Computed values

With r²SCAN, we obtain for La5Ir19P12 (P-62m) a density of 13.76 g/cm³, an energy above competing phases of 42 meV/atom, a cohesive energy of 6.28 eV/atom and a states at Fermi level of 0.40 per eV per atom.